Calculated properties

| compound | symmetry | case | method | theoretical band gap E$_g$ [eV] |
|---|---|---|---|---|
| MoZrN$_2$ | C2/m | -0.8% equibiaxial strain in (001) | DFT (PBEsol) | 0.00 |